r²SCAN+rVV10 gives the TiO2(110) (rutile structure)/Pd(001) interface an interface distance d_int of 1.83 Å. r²SCAN+rVV10 predicts that a film of P6/mmm YSi2(10-10) on C2/m Lu2Si2O7(110) (remark: this method failed a lab check: work of separation) has a work of separation of 0.71 J/m2.